| Compound | Case | Method | Remark | Imaginary wavenumber with the rest of the glass held still [cm-1] | Distance from the attacked Si to the leaving N [Å] | Distance from the attacked Si to the molecule's Br [Å] | Distance from the molecule's Br to the transferred H [Å] | Distance from the leaving N to the transferred H [Å] |
|---|---|---|---|---|---|---|---|---|
| amorphous SiBCN with 8% H (modelled as Si28B24N54C8H10) | reaction Si-N + HBr → Si-Br + H-N of one molecule with one Si-N bond, at one 1.67 Å bond picked as typical, with the attacked Si bonded to 3 N and 1 C, and the leaving N to 3 Si at angles of 124° and 140° to the bond, at the transition state | r2SCAN+rVV10 | the glass is a bond-switching model; other bonds change too; the attacked bond doesn't fully break | 513 | 1.67 | 2.28 | 1.59 | 1.76 |